{"formula": "Y2ScZn3", "sg": "#123", "xc": "PET-OMAD-S (machine-learned potential)", "bulk modulus [GPa]": 64}
{"formula": "CdPb2Se3", "sg": "#164", "xc": "HSE06", "remark": "without LO-TO splitting", "highest zone-center phonon [cm⁻¹]": 156}
{"formula": "SnSi4O9", "sg": "#5", "xc": "MACE-MPA-0 (machine-learned potential)", "volume [Å³ per atom]": 11.5}
{"formula": "zinc-blende BeS", "sg": "F-43m", "case": "-1% uniaxial strain along [110]", "xc": "PBEsol", "remark": "without LO-TO splitting", "highest zone-center phonon [cm⁻¹]": 583}
{"formula": "Cs2Na2Cd2Te3Se", "sg": "#5", "xc": "PBEsol", "formation energy [eV per atom]": -0.84}
{"formula": "A15 W", "xc": "r2SCAN", "lattice constant a [Å]": 5.053, "density [g/cm³]": 18.92, "mean distance to the nearest neighbour [Å]": 2.601, "mean distance from W to its 12 nearest neighbours [Å]": 2.889, "experimental value": "a = 5.04 Å (β (A15), unstable phase), density 19 g/cm³ (β (A15))"}
{"formula": "Ba2LaTaO6", "sg": "#12", "case": "(001) biaxial strain, ε = -2%", "xc": "r2SCAN", "computed band gap [eV]": 4.08}
{"formula": "Pb4Br4ICl3", "sg": "#8", "xc": "r²SCAN+rVV10", "volume [Å³ per atom]": 33.6}
{"formula": "Nb6InSn", "sg": "#200", "case": "[001] axis strained uniaxially by -1%", "xc": "PBEsol", "computed band gap [eV]": 0.00}
{"formula": "SrIrGa3", "sg": "I4mm", "xc": "r2SCAN", "computed band gap [eV]": 0.00}
{"formula": "SrLaAg2P2", "sg": "#164", "xc": "HSE06", "density of states within about 0.2 eV of the Fermi level [states/eV per atom]": 0.299, "shear modulus (Hill average) [GPa]": 40.05, "Young's modulus (Hill average) [GPa]": 101.2, "elastic constant C11 [GPa]": 150.8, "elastic constant C12 [GPa]": 54.08, "elastic constant C13 [GPa]": 40.95}
{"formula": "NbAuIn2", "sg": "#123", "xc": "HSE06", "bulk modulus [GPa]": 128}
{"formula": "Ti2Sn", "sg": "#194", "case": "8 GPa", "xc": "vdW-DF3-opt2", "remark": "doubtful: the average over energy may be far from the value at the Fermi level itself, and can even change the other way", "density of states within about 0.2 eV of the Fermi level [states/eV per atom]": 0.548}
{"formula": "CSn3", "sg": "#156", "xc": "GAM", "volume [Å³ per atom]": 25.4}
{"formula": "RbKNa2MgZn3P4", "sg": "Cm", "xc": "r²SCAN+D4", "highest zone-centre vibration of the computed cell [cm⁻¹]": 350.8, "energy of mixing from K2Na2MgZn3P4 and Rb2Na2MgZn3P4 in the Fmm2 structure [meV/atom]": 3.382}
{"formula": "BP", "sg": "#187", "xc": "PET-OMat-S (machine-learned potential)", "energy relative to the zinc blende structure [meV/atom]": 1319}
{"formula": "CdMg2Te3", "sg": "#9", "xc": "PBEsol", "volume [Å³ per atom]": 33.6}
{"formula": "InGa3PAs3", "sg": "#38", "xc": "PET-MAD-S 1.6 (machine-learned potential)", "mean lattice thermal conductivity at 300 K [W/(m K)]": 17.85, "mean lattice thermal conductivity at 300 K with a single isotope of each element [W/(m K)]": 18.02}
{"formula": "CsRbTe", "sg": "#216", "xc": "PBEsol", "lowest optical phonon at the zone centre (negative if imaginary) [cm⁻¹]": 61.95, "mean electronic relative permittivity": 3.589, "long-wavelength refractive index (mean over directions)": 1.895, "birefringence (extraordinary less ordinary index)": 0.000}
{"formula": "Hf2ZrGa3Al6", "sg": "#69", "xc": "PBEsol", "remark": "without LO-TO splitting", "highest zone-center phonon [cm⁻¹]": 339}
{"formula": "rhombohedral BaTiO3", "case": "under biaxial strain of +2.4% in the (0001) plane, other dimensions fixed", "xc": "HSE06+BSE", "binding energy of the lowest direct exciton [eV]": 0.811, "energy of the lowest bright exciton [eV]": 3.860, "refractive index at 589 nm with excitons": 2.329, "experimental value": "unstrained BaTiO3 (P4mm): refractive index 2.39 (single crystal, wavelength not explicitly stated)"}
{"formula": "CuGaSe2", "sg": "#156", "xc": "r2SCAN", "remark": "metallic, and in good metals electrons carry most of the heat; the lattice part leaves out scattering by electrons, so may be too high", "lowest optical phonon at the zone centre (negative if imaginary) [cm⁻¹]": 47.11, "mean lattice thermal conductivity at 300 K [W/(m K)]": 4.702, "lattice thermal conductivity across the c axis at 300 K [W/(m K)]": 5.346, "lattice thermal conductivity along the c axis at 300 K [W/(m K)]": 3.415, "mean lattice thermal conductivity at 300 K with a single isotope of each element [W/(m K)]": 4.745}
{"formula": "MgAg2SiSe4", "sg": "#82", "xc": "r²SCAN+rVV10", "electron effective mass [electron masses]": 0.17}
{"formula": "MgScNi", "sg": "#107", "xc": "optPBE-vdW", "resistivity times mean free path, ρλ (mean over directions) [10⁻¹⁶ Ω m²]": 12.49, "resistivity times mean free path, ρλ (in the basal plane) [10⁻¹⁶ Ω m²]": 14.44, "resistivity times mean free path, ρλ (along c) [10⁻¹⁶ Ω m²]": 9.848, "Poisson's ratio (Hill average)": 0.279, "longitudinal speed of sound in a polycrystal [km/s]": 5.209, "transverse speed of sound in a polycrystal [km/s]": 2.883}